| crystal | symmetry | theory | result |
|---|---|---|---|
| BaZrWN4 | P21/m | r²SCAN | electron DOS effective mass 2.3 m₀; effective density of states in the conduction band at 300 K 8.7e+19 cm^-3; spacing of the two lowest CBs 0.10 eV; hole effective mass mp* 1.6 m₀; m*_DOS,h 4.0 m₀; effective density of states in the valence band at 300 K 2e+20 cm^-3 |
| Sr2RhTaO6 | Fm-3m | r²SCAN | electron DOS effective mass 4.0 m₀; effective density of states in the conduction band at 300 K 2e+20 cm^-3; spacing of the two lowest CBs 0.00 eV; hole effective mass mp* 2.1 m₀; m*_DOS,h 11 m₀; effective density of states in the valence band at 300 K 9.8e+20 cm^-3 |
| LaCuPuS4 | P-1 | r²SCAN | electron DOS effective mass 5.2 m₀; effective density of states in the conduction band at 300 K 3e+20 cm^-3; energy separation to the next conduction band of the same spin 0.00 eV; energy of the opposite-spin conduction band minimum above the CBM 0.30 eV; hole effective mass mp* 6.8 m₀; m*_DOS,h 4.9 m₀ |
| Li4BiNiO6 | C2 | r2SCAN+U | electron DOS effective mass 5.4 m₀; effective density of states in the conduction band at 300 K 3.2e+20 cm^-3; energy separation to the next conduction band of the same spin 1.29 eV; hole effective mass mp* 4.5 m₀; m*_DOS,h 4.4 m₀; effective density of states in the valence band at 300 K 2.3e+20 cm^-3 |